1. CH3NCH2 on W(110): rev-vdW-DF2 d_min(C–W), adsorbate C to surface W 2.26 Å, d_min(H–W), adsorbate H to surface W 2.06 Å, d_min(N–W), adsorbate N to surface W 2.11 Å, longest C–H bond in the adsorbed species 1.17 Å, longest C–N bond in the adsorbed species 1.47 Å